formula	symmetry	case	theory	remark	magnetic moment [Bohr magnetons per atom]
orthorhombic Mn3Ru3Ge2	Amm2	-	vdW-DF-cx	-	0.92
rhombohedral LaV2BiO6	R32	-	DFT (PBEsol)	-	0.39
MnCdTe2	R3m	-	DFT (PBEsol)	not the ground state	1.25
orthorhombic TaRuAgCo	Pmmm	-	r2SCAN meta-GGA	-	0.23
tetragonal Ba2RuNbO6	P4/mmm	at a pressure of 1.5 GPa	optB88-vdW	-	0.02
orthorhombic Co7Ni	Pmm2	+0.75% biaxial strain parallel to (001)	DFT (PBEsol)	-	1.46
tetragonal ZrCrN2	P4/mmm	+1.5% biaxial strain parallel to (001)	r2SCAN meta-GGA	-	0.81
rhombohedral Cr3FeSi4	R3	-	DFT-LDA	-	0.35